First-principles data

| formula | symmetry | case | functional | remark | result |
|---|---|---|---|---|---|
| NF3 adsorption complex on clean Pd(111) | - | non-dissociative adsorption, θ = 0.95 nm⁻² | rev-vdW-DF2 | the same calculation in r2SCAN+rVV10 missed its lab check; at best metastable, as a reacted form is lower in r2SCAN+rVV10 | adsorbate binding energy Eb (more negative = stronger binding) -0.25 eV |
| RuSi (ruthenium monosilicide) | Pm-3m | Re_Si defect, Δμi ≤ 0 and vacancy E_f ≥ 0 as the only bounds on the rich limits, no limits from other compounds | optB86b-vdW on r2SCAN geometries | not checked against measurements; may not be converged with the cell's size | dissolution energy of Re from bulk Re (Ru-rich) 2.96 eV; dissolution energy of Re from bulk Re (Si-rich) 3.56 eV |
| Al2O3 (amorphous, bare surface) | - | C atom (in C4H12NSi; bonded to 3 H and Si; one of 2 alike) of reacted SiMe3(NMe2) (split into C4H12NSi (on Al and O) and CH3 (on Al)), at a coverage of 0.90/nm² | r2SCAN ΔSCF on r2SCAN+rVV10 geometries | its lab check passed, but had no case like this; one small patch, and a learned potential made the glass; other products may be lower | C 1s binding energy (referenced to the vacuum level of the adsorbate-free surface, calibrated to one measured line) 290.24 eV |
| gas-phase dissociative ionization e⁻ + TePhCl → TeCl⁺ + Ph + 2 e⁻ | - | - | PBE0-D3(BJ)//ωB97X-D3(BJ) | not checked against measurements | reaction threshold energy from thermochemistry at 0 K 11.50 eV |